Simulation summary

a 5-atom Sn cluster on monolayer MoSe2, lowest form found, unreacted with the surface
functional: rev-vdW-DF2
remark: the same calculation in r2SCAN+rVV10 missed its lab check; the program warned about an electronic state
E_b = (E_slab + n E_atom − E_cluster/slab)/n: 2.65 eV

Sb_3 cluster on Ru(0001) fully covered with H occupying the fcc hollow sites, lowest form found, unreacted with the surface
functional: r2SCAN+rVV10
remark: this method missed its lab check
E_b = (E_slab + n E_atom − E_cluster/slab)/n: 3.30 eV

Nb_4 on Si(111):CH3, one CH3 per outermost Si atom, lowest form found, unreacted with the surface
functional: DFT (PBEsol)
remark: the same calculation in r2SCAN+rVV10 missed its lab check; rests on an intact structure that is metastable against reacting with the surface; the program warned about an electronic state
E_b = (E_slab + n E_atom − E_cluster/slab)/n: 4.23 eV

niobium cluster (n = 5) on a bare monoclinic-phase HfO2(-111) substrate, lowest form found, unreacted with the surface
functional: rev-vdW-DF2
remark: the same calculation in r2SCAN+rVV10 missed its lab check; the program warned about an electronic state
E_b = (E_slab + n E_atom − E_cluster/slab)/n: 5.43 eV

a 2-atom Ni cluster on α-cristobalite SiO2(101) with 2.4 OSiMe3 and 2.4 OH per nm², lowest form found, unreacted with the surface
functional: rev-vdW-DF2
remark: the same calculation in r2SCAN+rVV10 missed its lab check; an atom lies within the surface; rests on an intact structure that is metastable against reacting with the surface; the program warned about an electronic state
E_b = (E_slab + n E_atom − E_cluster/slab)/n: 1.94 eV